Formula & Symmetry & Case & Theory & Energy of the lowest optically active exciton (with E_g from HSE06) [eV] \\
\hline
Hg3Ge3Si5O17 & No. 1 & gap: HSE06 & the Bethe-Salpeter equation (on r2SCAN's bands, from HSE06's gap) & 2.38 \\
SrGe2S5 & No. 227 & gap: HSE06 & the Bethe-Salpeter equation (on r2SCAN's bands, from HSE06's gap) & 3.17 \\
scandium carbodiimide & No. 12 & gap: HSE06 & the Bethe-Salpeter equation (on r2SCAN's bands, from HSE06's gap) & 3.52 \\
(BrCl)2(BrF3) & P1 & gap: HSE06 & the Bethe-Salpeter equation (on r2SCAN's bands, from HSE06's gap) & 1.72 \\
W2O5Cl2 & C2/m & gap: HSE06 & the Bethe-Salpeter equation (on r2SCAN's bands, from HSE06's gap) & 2.99 \\
CsZnCl3 & No. 38 & gap: HSE06 & the Bethe-Salpeter equation (on r2SCAN's bands, from HSE06's gap) & 4.44 \\
lanthanum oxytelluride & No. 139 & gap: HSE06 & the Bethe-Salpeter equation (on r2SCAN's bands, from HSE06's gap) & 2.76 \\
K4TaSe4F & No. 215 & gap: HSE06 & the Bethe-Salpeter equation (on r2SCAN's bands, from HSE06's gap) & 2.01 \\
Ca3Zr2TiO9 & No. 158 & gap: HSE06 & the Bethe-Salpeter equation (on r2SCAN's bands, from HSE06's gap) & 4.41 \\
Li2CuVS4 & No. 111 & gap: HSE06 & the Bethe-Salpeter equation (on r2SCAN's bands, from HSE06's gap) & 1.79 \\